DFT results

Q: What does rev-vdW-DF2//r2SCAN+rVV10 give for the reaction [C6H5N]H* + Ta(NMe2)5 → [C6H5N]Ta(NMe2)4* + HNMe2 (Ta(NMe2)5 = pentakis(dimethylamido)tantalum) at a full inhibitor layer of aniline (bound by aniline → C6H6N* + ½ H2; 2.0 per nm²) on bare tungsten(110) (1.48 nm² cell) (remark: not checked against measurements)?
A: The energy change of reaction from isolated reactants to adsorbed products is -0.46 eV and the ΔE, separated reactants → separated products is -0.49 eV.

Task: estimate the r2SCAN result for an In atom (neighbours O at 2.08, 2.11, 2.11, 2.15 and 2.21 Å; nearest metal In at 3.12 Å; 2.4 Å from the defect) at interstitial H (charge +1; as a hydroxyl; nearest metals In at 2.4 Å, In at 2.4 Å, In at 2.8 Å, In at 2.9 Å and In at 3.3 Å) in In2O3 in the amorphous state (remark: such values missed their lab check, which had only other elements; a learned potential made the glass).
Answer: ¹¹⁵In quadrupole coupling C_Q (eQV_zz/h) 272 MHz and electric field gradient asymmetry parameter 0.54

Task: estimate the LDA result for P42/nmc tetragonal Hf0.5Zr0.5O2, Sc on 6.25% of cation sites, compensating O vacancies on 1.56% of O sites (clamped to the polar phase's (111) plane at +3% biaxial strain, in its own lowest orientation, one quasi-random Hf15Zr15Sc2O63 cell) (remark: the same calculation in r2SCAN+rVV10 missed its lab check; the tetragonal cell is distorted, and is tetragonal only on average).
Answer: average clamped static dielectric constant 26.9, strain-clamped static relative permittivity normal to the film, c axis at about 55° to the normal 23.5, lowest principal static dielectric constant at constant strain 21.0, intermediate principal static dielectric constant (strain-clamped) 28.8 and largest principal static dielectric constant at fixed strain 30.9

Q: What does RPBE give for the jump of one matrix nickel atom into an adjacent vacant nickel site in orthorhombic nickel monosilicide (space group Pnma, no. 62) (2.69 Å jump with fractional vector -0.02, -0.5, -0.38) (remark: not checked against measurements)?
A: The forward hop barrier is 1.86 eV.

Q: What does r2SCAN-D4//ωB97X-D3(BJ) give for the reaction Ta(NH2)4(g) + e⁻ → Ta(NH2)3⁺(g) + NH2(g) + 2e⁻ (remark: not checked against measurements)?
A: The reaction threshold energy from thermochemistry at 0 K is 9.27 eV.

Q: What does PBEsol give for anatase-type TiO2 doped with 1 Ti-site La and 1 O-site Cl per 8 formula units (lowest arrangement found, stress-free, space group Cm, the ideal anatase cell's axes a ≤ b) (remark: not checked against measurements; the anatase cell is partly reconstructed; its symmetry isn't settled)?
A: The lattice parameter a is 3.740 Å, the lattice constant b is 4.220 Å, the lattice parameter c is 9.906 Å, the volume per formula unit is 38.98 Å^3 and the largest deviation of α, β or γ from 90° is 4.0 degrees.

Q: What does r2SCAN+rVV10 give for vacancy-compensated Y-doped Hf0.5Zr0.5O2 in the antipolar Pbca structure, 6.25% Y on cation sites, 1.56% V_O on O sites (clamped to the polar phase's (001) plane at -2% biaxial strain, in its own lowest orientation, one quasi-random Hf15Zr15Y2O63 cell) (remark: not checked against measurements)?
A: The shortest pseudocubic lattice parameter is 4.954 Å, the second-longest pseudocubic lattice parameter is 5.157 Å and the maximum pseudocubic lattice parameter is 5.263 Å.

Q: What does r2SCAN+rVV10 give for the reaction [C4H9O3P]H* + HfCl4 → [C4H9O3P]HfCl3* + HCl at a full inhibitor layer of butylphosphonic acid (bound by BuPO3H2 + OH* → PC4H10O3* + H2O; 3.4 per nm²) on a-MoO3 surface (4.1 OH nm⁻²) representing the native oxide of molybdenum (1.46 nm² cell) (remark: not checked against measurements; from a constrained structure, not a true saddle; one patch of a glass that a learned potential made)?
A: The E_TS relative to the separated reactants is -0.94 eV.